Calculated properties

| Formula | Symmetry | System | Method | Remark | Result |
|---|---|---|---|---|---|
| cubic ruthenium monosilicide (RuSi) | Pm-3m | [001] shear on (110) at fixed hydrostatic p = 8 GPa, other σij relaxed, σ and ε taken with respect to the unsheared state at p | DFT-r2SCAN | - | minimum eigenvalue of the acoustic tensor at 7% shear strain 95.3 GPa; minimum eigenvalue of the acoustic tensor at 10.5% shear strain 86.1 GPa |
| bare molybdenum (110) substrate | - | band of the Si-C stretch of CH3 bonded to Si (one mode per cell) at the reacting site before the step F* + SiMe3* → SiMe3F (earlier: SiMe3F dissociates at its bond to F), cell area 1.1 nm² | rev-vdW-DF2 | not checked against measurements | IR intensity per cell with the field normal to the surface 2.1 km/mol |
| gaseous SeH(SiH3) | - | name: hydrido(silyl)selenium | binary-encounter-Bethe (BEB) theory on G0W0 levels//ωB97X-D3(BJ) | not checked against measurements | σ_ion (total, electron impact, 10 eV) 0.128 Å²; σ_ion (total, electron impact, 12 eV) 0.657 Å²; σ_ion (total, electron impact, 15 eV) 2.14 Å²; σ_ion (total, electron impact, 20 eV) 4.65 Å²; σ_ion (total, electron impact, 30 eV) 7.75 Å²; σ_ion (total, electron impact, 50 eV) 9.51 Å² |
| tetragonal iridium dioxide (IrO2) | P42/mnm | Zn_Ir | DFT-r2SCAN | not checked against measurements | heat of solution of zinc (references: bulk Zn and bulk Ir) -0.86 eV |
| O-covered Au(111) at a coverage of 4.6 O atoms/nm², starting from the clean surface | - | 0.87 nm² surface cell | r²SCAN+rVV10 | a rebuilt layer, which a real surface needn't reach; from a provisional projection | ICOHP(O-Au), mean for added O bonded to 3 Au -2.63 eV; mean ICOBI per O–Au bond, added O with 3 Au neighbours 0.38 |
| a-GaZnO (Ga:Zn = 5:1) | - | O atom (of those within 4 Å) whose 1s level changes most at interstitial H (charge -1) | HSE06 ΔSCF on r²SCAN geometries | not checked against measurements; a learned potential made the glass; without the cell's charged background, about 0.2 eV higher per unit of positive charge; some sites include a lasting rearrangement of the glass; most sites probably have a lower form | average O 1s chemical shift from the mean oxygen binding energy in the defect-free film (32 sites) -0.50 eV; lowest of 32 site-resolved oxygen 1s binding-energy shifts, with the oxygen mean in the defect-free film taken as zero -1.45 eV; maximum ΔEB(O 1s) over 32 sites, referenced to the mean for O in the defect-free film 0.83 eV; chemical shift of the O 1s binding energy with respect to its average in the defect-free film, averaged over the 8 O atoms bound to 2 Ga and 1 Zn -0.76 eV; O 1s ⟨ΔEb⟩ over the 18 sites with bonds to 3 Ga (zero at the mean O binding energy of the film without defects) -0.35 eV; chemical shift of the O 1s binding energy with respect to its average in the defect-free film, averaged over the 4 O atoms bound to 3 Ga and 1 Zn -0.27 eV |
| one Si atom on free-standing graphene with a divacancy rebuilt as three pentagons and three heptagons | - | - | transition-state theory on r²SCAN+rVV10 | not checked against measurements; bonds of the sheet break open; rough, by a factor of ten or more; no tunnelling | log₁₀(k/s⁻¹) for through-sheet barrier crossing from the landing site at 25 °C -41.0; log10 of the prefactor for crossing the barrier through the sheet in s⁻¹, from where it lands, 25 °C 12.4; log₁₀(k/s⁻¹) for through-sheet barrier crossing from the landing site at 400 °C -11.2; log10 of the prefactor for crossing the barrier through the sheet in s⁻¹, from where it lands, 400 °C 12.4 |
| magnesium cluster (n = 3) on a bare AlN(10-10) substrate | - | most favorable lying-down configuration | r²SCAN+rVV10 | - | shortest Mg-Mg bond length in the cluster 3.14 Å; d_min to surface N 2.06 Å; cluster net charge from Bader analysis 2.14 e; ms of the cluster (Hirshfeld, net) 0.0 μB; cluster–substrate binding energy excluding the relaxation of the detached cluster (positive = bound) 4.51 eV |
| bare Al(111) slab | - | O atom (in C6MoO5; bonded to C; one of 5 alike) of reacted Mo(CO)6 (split into C6MoO5 (on Al) and O (on Al)), adsorbate coverage of 0.91 per nm² | PBEsol ΔSCF on r²SCAN+rVV10 geometries | its lab check passed, but had no case like this; other products may be lower | EB(O 1s) (EF = 0, calibrated to one experimental line) 532.80 eV |
| body-centered cubic tungsten | - | migration of the Mn_W–V_W pair, path: the lowest for long-range travel | DFT-PBEsol | this method missed its lab check | ΔP_min, lowest principal value of the transition-state elastic dipole tensor less the orientational average of the ground-state one (P > 0 for expansion) -6.8 eV; intermediate principal value of the saddle-point elastic dipole tensor relative to the orientation-averaged ground state (positive = expansive) 2.0 eV; largest eigenvalue of ΔPij = Pij(saddle) − ⟨Pij(ground state)⟩ averaged over orientations (positive for lattice expansion) 2.7 eV |
| amorphous Si2N2O with 1.7 NH2, 3.4 OH and 3.4 NH per nm² | - | etch step (*N)(*O)2Si(OH) + H2O(g) → (*N)(*O)Si(OH)2 + *OH (H2O breaking the Si-O back bond, with a neighbouring group of the surface as the proton's relay), at the Si that starts bonded to O at 1.62, O at 1.63, O at 1.63 and N at 1.71 Å, whose 1.63 Å bond breaks, 1.18 nm² cell | transition-state theory on HSE06-D3(BJ)//r²SCAN+rVV10 | r2SCAN+rVV10 missed its lab check on barriers; a lower path may exist; its edge-sharing tetrahedra may be unusually reactive; one patch of a glass that a learned potential made; one site of one small amorphous model; the surface is metastable, as it has a lower form | log₁₀ of the barrier-crossing rate (s⁻¹ per free site) from the gas phase at 250 °C and 1 Torr -16.9; log₁₀ of the barrier-crossing rate (s⁻¹ per free site) from the gas phase at 600 °C and 1 Torr -9.4; log10 of the rate constant in s⁻¹ for passage from the adsorbed state through the TS at 25 °C -34.1; log10 of the rate constant in s⁻¹ for passage from the adsorbed state through the TS at 250 °C -13.9; log10 of the rate constant in s⁻¹ for passage from the adsorbed state through the TS at 600 °C -3.2 |
| reaction CoCp(CO)2(g) + 9/2 chd(g) → Co(s) + 9/2 C6H6(g) + 5/2 C2H4(g) + 2 CO(g) + 2 H2(g) | - | chd: 1,3-cyclohexadiene | RPBE//rev-vdW-DF2 | this method missed its lab check, putting depositions too far uphill | electronic energy of reaction -0.13 eV; ΔG_rxn (200 °C, each gas at 1 bar) -4.30 eV; ΔG_rxn (300 °C, each gas at 1 bar) -5.03 eV; ΔG_rxn (400 °C, each gas at 1 bar) -5.77 eV |
| an extra Rh atom in organosilicate glass (SiCOH) with CH2 as a quarter of its bridges | - | charge +1, Fermi level at mid-gap, mean over cells' lowest sites | HSE06 on r²SCAN geometries | not checked against measurements; the glass is a bond-switching model | E_sol (ref. free Rh atom) -0.94 eV |
| InN (P63mc) with Si on 2.78% of the In sites (8.9×10²⁰ cm⁻³) | - | periodic array of neutral dopants, at the undoped r2SCAN lattice, no spin-orbit coupling | TASK on r²SCAN geometries | the same calculation in HSE06 missed its lab check | Drude effective mass in the c direction of the dopant-free host with the same number of electrons in rigid bands 0.367 m₀; optical effective mass perpendicular to the c axis (undoped host, rigid bands, same electron concentration) 0.403 m₀ |
| m-zirconium dioxide | - | As_Zr, total magnetization (μB): 0 for q = +1, 1 for q = 0 | DFT-HSE06 | one charge is never the lowest (negative U); one vibration describes it poorly; the host also self-traps holes; such barriers missed their lab check, and real ones can be far lower | ΔEb for hole capture, q = 0 (classical, from potential energy curves along the configuration coordinate) 0.24 eV; Eb (Marcus), hole capture, q = 0 0.08 eV |
| Si dangling bond with two Si and one O back bonds near the Si(001)/HfSiO4 interface | - | 0.7 Å into the Si from interface 1, the upper (001) face of Si against HfSiO4, total charge +1, reaction: Si-H → bare Si + H in a nearby bond | HISS + transition-state theory with a kT/h prefactor | one path at one site in one model; the same calculation in HSE06 missed its lab check | log10 of the ZPE-corrected reverse rate constant in s⁻¹ at 125 °C 2.3; log10 of the ZPE-corrected reverse rate constant in s⁻¹ at 400 °C 6.9 |
| orthorhombic antipolar HfO2 (space group No. 61, Pbca) containing strontium on 6.25% of its cation sites and charge-balancing oxygen vacancies on 3.12% of its O sites | - | epitaxially strained to the (111) plane of the polar phase at +2% biaxial strain, in its own lowest-energy orientation, single Hf30Sr2O62 SQS | HSE06 on r²SCAN+rVV10 geometries | not checked against measurements | calculated VBM–CBM gap (counting any defect levels) 5.73 eV |
| acetic acid adsorbed on α-quartz SiO2(10-10) with 7.6 vicinal silanols per nm² | - | associative (non-dissociative) adsorption at 0.76 nm⁻² | r²SCAN+rVV10 | - | substrate deformation energy E_def,sub 0.38 eV; adsorbate deformation energy 0.07 eV; adsorbate-slab interaction energy, excluding deformation energies -1.27 eV; change in nonlocal dispersion energy on adsorption -0.22 eV |
| a-InZnO (In:Zn = 1:2) | - | Zn atom (bonded to 4 O; 3.39 Å from the defect) at an O vacancy (charge 0; the missing O was bonded to 1 In and 3 Zn; nearest metals Zn at 1.5 Å, Zn at 1.7 Å, Zn at 1.8 Å, In at 2.8 Å and In at 2.9 Å) | DFT-r2SCAN | not checked against measurements; a learned potential made the glass; with the core hole its sign may differ | initial-state Zn 1s core-level binding energy shift relative to the Zn average in the defect-free film 0.04 eV; Zn 1s binding energy shift in the initial-state approximation, relative to the same atom without the defect -0.03 eV |
| diffusion of the interstitial O along the coincidence interface of Si-terminated CoSi2(111) with Ta-terminated WC-type TaN(0001) | - | near-coincidence 7:12 cell, rotated through 10.9°, TaN layer under -2.2% and -2.2% in-plane strain | RPBE | the same calculation in r2SCAN missed its lab check; an idealized interface | migration activation energy Ea,m parallel to [-101] 1.76 eV; migration activation energy Ea,m parallel to [1-21] 1.76 eV; lowest-direction migration energy relative to bulk 0.88 eV; migration barrier in the easiest direction minus the bulk's, plus the segregation energy -0.60 eV |
| HZO (HfZrO4) | Pc | Cr_Hf, polar orthorhombic phase, Hf and Zr in alternate (001) planes, charge -1, spin 3/2, about C1 symmetry, nucleus: O with 1 Cr at 2.05 Å, 1 Zr at 2.12 Å and 1 Hf at 2.13 Å, 2.05 Å from the atom with the most spin | DD-PBE0 on HSE06 geometries | the sign means little, as η is near 1 | ¹⁷O nuclear quadrupole coupling e²Qq/h -2.45 MHz |
| the gas-phase protolysis InF3 + PH3 → In(PH2)F2 + HF | - | - | r²SCAN-D4//ωB97X-D3(BJ) | the same calculation in ωB97M-V missed its lab check on activation energies | Δ‡H at 298 K (singlet PES, referenced to separated reactants) -11.3 kJ mol⁻¹ |
| In-Ga-Zn oxide (amorphous, 10:1:1 metal atomic ratio) | - | O atom (neighbours In at 2.08 Å (which has 3 O), In at 2.12 Å (5 O), In at 2.26 Å (5 O), In at 2.52 Å (6 O); 2.87 Å from the defect) at an O vacancy (charge 0; the missing O was bonded to 4 In; nearest metals In at 1.4 Å, In at 2.1 Å, In at 2.2 Å, In at 2.5 Å and In at 3.8 Å) | HSE06 ΔSCF on r²SCAN geometries | not checked against measurements; a learned potential made the glass; it may ionize in a larger cell | XPS chemical shift ΔEb of the O 1s level relative to its mean in the defect-free film -0.42 eV |
| gas-phase PH3 activation by Ru(dmbd)(CO)2 to form the oxidative addition product RuH(dmbd)(PH2)(CO)2 | - | dmbd: 2,3-dimethylbutadiene | transition-state theory with Eckart tunneling on ωB97M-V//ωB97X-D3(BJ) | this method missed its lab check on rates; a lower saddle may exist; overstated, as the saddle lies below the reactants; may be far slower at low pressure; the pair may be trapped as a complex | log10 k_HPL at 100 °C (k in cm³/molecule/s) -9.5; log10 k_HPL at 200 °C (k in cm³/molecule/s) -9.9; log10 k_HPL at 300 °C (k in cm³/molecule/s) -10.5; log10 k_HPL at 400 °C (k in cm³/molecule/s) -10.9 |
| vapor-phase conversion of SiF4 and SiH2I2 into SiF3I and SiH2FI by exchange of ligands | - | - | transition-state theory with Eckart tunneling on ωB97M-V//ωB97X-D3(BJ) | not checked against measurements | decadic logarithm of the fraction of reactive collisions in the infinite-pressure limit at 100 °C -27.6; decadic logarithm of the fraction of reactive collisions in the infinite-pressure limit at 200 °C -22.8; decadic logarithm of the fraction of reactive collisions in the infinite-pressure limit at 300 °C -19.6; decadic logarithm of the fraction of reactive collisions in the infinite-pressure limit at 400 °C -17.4 |
| clean bixbyite-type Y2O3(111) | - | etch step Cl2(g) → Cl (on 1 O) + Cl (on 3 Y) (Cl2 breaking its Cl-Cl bond), 1.94 nm² surface cell | r²SCAN+rVV10 | not checked against measurements | ΔE of the same dissociation, separated reactants to lowest-energy product found, bonding not necessarily as in the equation -2.71 eV |
| cleavage of the Ge–Si bond by aqueous HF2⁻ in the GeH2(SiH3)-SiH3 cluster model of SiGe | - | reactants plus 2 explicit H2O, etchant conc. 1 M, direct non-adduct route | ωB97M-V/C-PCM//B3LYP-D4 | this method missed its lab check; ωB97M-V's barriers for Ge and SiGe are far above those from measured etch rates | Δ‡G at 25 °C (greatest increase from the reactants or any preceding local minimum) 161.3 kJ mol⁻¹; common logarithm of the transition-state theory (TST) rate per bond per second in 1 molar etchant at 25 °C -15.5 |
| tetragonal Al3 Ru2 | I4/mmm | Re_Ru | DFT-r2SCAN | - | partial charge on rhenium from Bader analysis -2.69 e; local magnetic moment on Re 0 μB; V_rel 3.2 Å^3; d_min(Re-Ru) 2.54 Å; d_min(Re-Al) 2.64 Å |
| H at an O vacancy site in amorphous In Sn oxide with In and Sn in the atomic ratio 5:1 | - | EF = CBM, chemical-potential references ½O2, ½H2 | DD-PBE0 | a learned potential made the glass; not checked against measurements; some of its traps are shallow in r2SCAN, and may ionise in a larger cell; at some sites another trap is over 1 eV lower | standard deviation of the defect formation energy across sites (q = -1) 0.77 eV |
| the gas-phase reaction Mo(N(CH3)2)4 + C6H5OH → Mo(OC6H5)(N(CH3)2)3 + HN(CH3)2 | - | second reactant: a molecular model of a phenolic hydroxyl; surface modeled: an oxidised carbon mask, or a resist | transition-state theory with Eckart tunneling on PW6B95-D3(BJ)//ωB97X-D3(BJ) | not checked against measurements; overstated, as the saddle lies below the reactants | log10 k_HPL at 100 °C (k in cm³/molecule/s) -14.8; log10 k_HPL at 200 °C (k in cm³/molecule/s) -15.0; log10 k_HPL at 300 °C (k in cm³/molecule/s) -15.1; log10 k_HPL at 400 °C (k in cm³/molecule/s) -15.1 |
| Cu substituting for Ir at the coincidence interface of IrAl(110) with Ta-terminated WC-type TaN(0001) | - | substituting on the most compressed Ir site, one solute atom per 1.14 nm², matched at 9:16 surface cells, rotated by 5.9°, TaN strained by -0.4% and -4.2% | DFT-r2SCAN | not checked against measurements; an idealized interface, with no sites tried inside the TaN | energy of the segregated solute minus that of the solute on a substitutional site in bulk IrAl 0.51 eV |
| Zn2SnO4 (P4122) with Sb on 25% of the Sn sites (3.1×10²¹ cm⁻³) | - | periodic array of neutral dopants, at the undoped r2SCAN lattice, no spin-orbit coupling | HSE06 on r²SCAN geometries | not checked against measurements | EF relative to the CB edge (undoped host, rigid bands, equal number of added electrons) 1.938 eV; D(EF) for rigid bands of the pure host at matched electron density 3.4e+21 per eV per cm³ |